First-principles data

Task: estimate the GFN1-xTB (tight binding) result for marshite (CuI) (-0.75% biaxial strain in the (111) plane).
Answer: conduction-band effective mass 0.16 m₀
As measured, unstrained CuI (F-43m) has an electron mass of 0.33 m_e (weighted average over directions).

Q: What does r2SCAN give for HfZr3O8 (P-4m2) (-0.8% biaxial strain in the (001) plane)?
A: The conduction-band effective mass is 0.92 m₀.

Q: What does PBE+U give for CsKMnF6 (F-43m)?
A: The conduction-band effective mass is 4.34 m₀.

Q: What does MS2 give for SnGe2SiO8 (C2/m) (-0.5% biaxial strain in the (001) plane)?
A: The conduction-band effective mass is 0.26 m₀.

Q: What does r2SCAN give for SnO2 (I41/amd) (on the lattice of TiO2)?
A: The conduction-band effective mass is 0.31 m₀.
Measurements on unstrained SnO2 (P42/mnm) find an electron mass of 0.3 m_e (density-of-states).

Task: estimate the r2SCAN result for AlTaO4 (Cmc21) (+4.5% shear strain between [001] and [010]) (remark: doubtful).
Answer: conduction-band effective mass 2.28 m₀

Task: estimate the PBE result for Zn4SnGeSi2N8 (P1) (-3% uniaxial strain along [100], other dimensions held).
Answer: conduction-band effective mass 0.23 m₀

Q: What does PBE give for GeSc2Te4 (Cccm) (remark: doubtful: the gap is so narrow that the bands may be inverted)?
A: The conduction-band effective mass is 0.35 m₀.

Task: estimate the r2SCAN result for PbVO3 (P4mm) (remark: doubtful).
Answer: conduction-band effective mass 3.27 m₀

Task: estimate the LDA result for InGaAlSb3 (Imm2) (remark: doubtful: the gap is so narrow that the bands may be inverted).
Answer: conduction-band effective mass 0.03 m₀

Task: estimate the r2SCAN result for NaBiTe2 (I41/amd).
Answer: conduction-band effective mass 0.07 m₀

Q: What does PBE give for GeZrO4 (R-3m) (on the lattice of HfZrO4)?
A: The conduction-band effective mass is 0.39 m₀.

Q: What does PBE give for Li2TeO3 (Cc) (+0.5% biaxial strain in the (100) plane)?
A: The conduction-band effective mass is 0.92 m₀.

Task: estimate the r2SCAN result for a two-dimensional structure of HfSSe.
Answer: conduction-band effective mass 0.38 m₀

Task: estimate the PBEsol+D3(BJ) result for a two-dimensional structure of Sn3GeS8 (+3% uniaxial strain along a shortest lattice vector).
Answer: conduction-band effective mass 0.40 m₀

Task: estimate the rev-vdW-DF2 result for SnGe3Se4 (Pm) (+2.25% shear strain between [010] and [001]).
Answer: conduction-band effective mass 0.23 m₀